Simulation summary

Formula	Case	Functional	Remark	²⁹Si isotropic hyperfine coupling constant [MHz]	Axial spin-dipolar term b of the ²⁹Si A-tensor (A∥ = a_iso + 2b) [MHz]
c-silicon	Cr_{Si}, charge -1, spin 3/2, about C3v symmetry, nucleus: Si with 4 Si at 2.36 Å, 3.84 Å from the atom with the most spin, mean of 6 alike	DFT-HSE06	the isotropic part lacks core polarization	-4.36	-0.22